Calculated properties

We ran HSE06 on r2SCAN geometries on a Ga atom (bonded to 4 O and 1 H; to 4 O without the defect; 2.15 Å from the defect) at interstitial H (charge -1; as H on metal; nearest metals Ga at 1.6 Å, Ga at 2.2 Å, In at 2.2 Å, Ga at 2.8 Å and Zn at 3.0 Å) in a-InGaZnO4 obtained at a quenching rate of 270 K ps⁻¹ (remark: such values missed their lab check; a learned potential made the glass; usually not the lowest form at this charge) and found that its C_Q (e²qQ/h) of ⁷¹Ga is -8.5 MHz.